DFT results

We ran DFT (r2SCAN) on an antimony atom occupying a tin lattice site (next to 3 S and 3 Se) in Sn$_{2}$PtS$_{5}$Se (No. 156) (25% Sb doping) and found that its calculated gap between filled and empty levels is 0.000 eV.

We ran DFT-PBE on RuCuAl$_{4}$ (No. 97) and found that its volume is 15.5 Å³/atom.

When a two-dimensional structure of monoclinic Sb2SSeTe (Pm, monoclinic) (number of layers: 3) is calculated with PBE+D3(BJ) (remark: doubtful), the ionization energy is 4.47 eV.

When the (010) surface of monoclinic HfO2 (P21/c) (10.3 Å film) is calculated with LAK, the electron affinity is 1.88 eV. In experiments on HfO2 (phase not stated), the electron affinity is 2.5 eV.

When a neutral hydrogen interstitial in PdTaNbS$_{6}$ (No. 8) (vs. pure elements, 27 atoms/cell) is calculated with r2SCAN+D3(BJ), the defect formation energy is 0.10 eV.

We ran DFT-PBEsol on a (001)-oriented surface of iridium oxide (IrO$_{2}$) (No. 205) (d$_{slab}$ = 4.9 Å) and found that its density of states within about 0.2 eV of the Fermi level is 0.807 states/eV per atom.

When the zincblende indium phosphide (110) surface (No. 216) (d$_{slab}$ = 8.3 Å) is calculated with PET-OMat-S (machine-learned potential), the surface energy is 0.57 J/m2. Experimentally, it has a surface energy of 0.86 J/m² ((110) face, fracture surface energy).

We ran DFT (r2SCAN) on the (0001) surface of MoPb2 (P6222) (7.6 Å film) and found that its work function is 3.77 eV.

When a neutral nitrogen interstitial in Na$_{3}$In (No. 139) (Na-rich limit, 32-atom supercell) is calculated with DFT-PBEsol (remark: doubtful), the defect formation energy is 0.50 eV.

When Ag substituting for Rh in Ru5Rh (Pmm2) (25% Ag) is calculated with DFT-PBE, the lattice constant a is 2.727 Å, the lattice constant b is 12.96 Å, the lattice constant c is 4.727 Å, the mean distance from the doped site to its 12 nearest neighbours is 2.730 Å and the change in volume per atom is 0.925 %.

When CsKSnCl6 (F-43m) is calculated with PBE+D3 (remark: doubtful: it includes the strain energy of another functional's geometry), the energy of formation is -1.67 eV/atom.

We ran DFT-PBE on Zn substituting for Au (next to 5 In and 3 Sb) in Au2In3Sb (R3m) (1 in 8) (remark: doubtful: it includes the strain energy of another functional's geometry) and found that its substitution energy is 0.54 eV.